Compound; Case; Theory; Remark; Result
the reaction Ru(CH3C(O)CHC(CH2)O)(acac)(CO)2* → Ru(acac)(CO)2* + CH3C(O)CHC(CH2)O* on Ru(0001) precovered with 15.7 Si per nm²; 1.59 nm² cell, acac: acetylacetonate; harmonic transition-state theory on rev-vdW-DF2; "this method missed its lab check on clean surfaces' barriers; the search may have missed a lower arrangement of the layer; the barrier may be far too high, as the top wasn't joined to the reactant; no saddle, as the path falls straight to the products; further bonds break past the saddle"; log10 of the reverse rate constant in s⁻¹ at 300 °C, per site at unit coverages -9.9
reaction Al(CH2CHCH2)(N(CH3)2)2* → Al(N(CH3)2)2* + CH2CHCH2* on Al/Co-terminated CoAl(110); -; harmonic transition-state theory on RPBE//rev-vdW-DF2; -; "log10 of the reverse rate constant in s⁻¹ at 300 °C, per site at unit coverages 5.1; log10 of the reaction probability per incident gas molecule at 300 °C -2.4"
reaction Rh(CO)* → Rh* + CO* on Rh(111) precovered with 9.9 AlCl per nm²; 1.01 nm² cell; harmonic transition-state theory on rev-vdW-DF2; "this method missed its lab check on clean surfaces' barriers; the layer rearranges into a higher form than its reference, and a lower one may exist; an adsorbed state may be short-lived"; log10 of the reverse rate constant in s⁻¹ at 300 °C, per site at unit coverages 7.9
surface reaction SiCl₃I(ads) → SiCl₂I(ads) + Cl(ads) on C49-TiSi₂(021) with Si termination (lattice parameters a < c < b); -; harmonic transition-state theory on rev-vdW-DF2; "this method missed its lab check on barriers; the surface itself rearranges; a bond is so stretched that an adsorbate may be little more than its pieces"; log10 of the reverse rate constant in s⁻¹ at 300 °C, per site at unit coverages -3.4
reaction H2O* + O* → 2 OH* on Mo/N-terminated β-Mo2N(001); -; harmonic transition-state theory on r2SCAN+rVV10//rev-vdW-DF2; "the same calculation in rev-vdW-DF2 missed its lab check on barriers; a lower minimum than the products' lies just after the saddle; no saddle, as the path falls straight to the products"; log10 of the reverse rate constant in s⁻¹ at 300 °C, per site at unit coverages 10.8
Si₂H₆* dissociation to SiH₃SiH₂* + H* on N(CH₃)₂/Mo(110) with 2.7 N(CH₃)₂ species/nm²; 1.12 nm² cell; harmonic transition-state theory on r2SCAN+rVV10//rev-vdW-DF2; "the same calculation in rev-vdW-DF2 missed its lab check on clean surfaces' barriers; the layer rearranges into a higher form than its reference, and a lower one may exist; an adsorbate has partly split; an adsorbed state may be short-lived; no saddle was found on the path; may be too fast, as any rise to the separated fragments isn't counted; a reactant or product has no intact minimum; further bonds break past the saddle"; log10 of the reverse rate constant in s⁻¹ at 300 °C, per site at unit coverages -21.6
conversion of adsorbed MoF₅ and adsorbed SiI₃ into adsorbed MoF₄ and adsorbed SiFI₃ on Si-terminated tetragonal MoSi₂(112); -; harmonic transition-state theory on optB88-vdW//rev-vdW-DF2; "the same calculation in rev-vdW-DF2 missed its lab check on barriers; an adsorbate has partly split; only an estimate, as no saddle converged"; log10 of the reverse rate constant in s⁻¹ at 300 °C, per site at unit coverages -16.0
AlI₃(ads) → AlI₂(ads) + I(ads) on Al-terminated γ-TiAl(110); -; harmonic transition-state theory on rev-vdW-DF2; "this method missed its lab check on barriers; it probably has a faster way to split; no saddle was found on the path; a reactant or product has no intact minimum"; log10 of the reverse rate constant in s⁻¹ at 300 °C, per site at unit coverages 12.6